Calculated properties

When YCuTeS [P3m1] (start: r²SCAN, carriers: both) is calculated with G0W0@r2SCAN, with spin-orbit coupling where it matters, at 300 K, the conduction-band density of states mass from G₀W₀ is 5.08 m₀ and the G0W0 hole density-of-states effective mass is 0.36 m₀.
We ran DFT-r2SCAN on Sr2Ge3O8 [C2/m, No. 12] and found that its volume per atom is 13 Å³/atom.